Ba7F12I2 [#139], (001) face
functional: r2SCAN
ionization energy: 7.16 eV

chalcopyrite CuGaSe2 [#122], (110) face
functional: r2SCAN
ionization energy: 5.28 eV

SnCl4 [P21/c], (10-2) surface
functional: r²SCAN+rVV10
ionization energy: 8.32 eV

CaO5Te2 [#60], (001) face
functional: r2SCAN
ionization energy: 5.58 eV

AsCuSSi [#31], (010) face
functional: r2SCAN
ionization energy: 4.60 eV

GeO5Sc2 [#15], (100) face
functional: r2SCAN
ionization energy: 6.79 eV

RbLiBa2Hg2Se2S2F2 [C2/m], (010) surface
functional: r²SCAN+rVV10
ionization energy: 3.07 eV

Ca2O5Sc2 [#166], (0001) face
functional: r²SCAN+rVV10
ionization energy: 7.50 eV

CaNi2O4 [#57], (100) face
functional: r2SCAN
ionization energy: 3.41 eV

Ba2H6Rh [#139], (110) face
functional: r2SCAN
ionization energy: 4.24 eV

Os2As2TeSe [P21], (100) surface
functional: r²SCAN+rVV10
ionization energy: 5.11 eV

PdSSe [#14], (001) face
functional: r²SCAN+rVV10
ionization energy: 5.02 eV

Cu2O4Zr [#88], (211) face
functional: r²SCAN+U
ionization energy: 5.43 eV

La3O13Si4Y [#2], (100) face
functional: r2SCAN
ionization energy: 6.31 eV

Rh2O3(II)-type In2O3, (100) face
functional: r2SCAN
ionization energy: 5.97 eV
experimental value: In2O3 (Ia-3): ionisation energy 8.15 eV

Na3Se4Ta [#114], (101) face
functional: r²SCAN+rVV10
ionization energy: 4.73 eV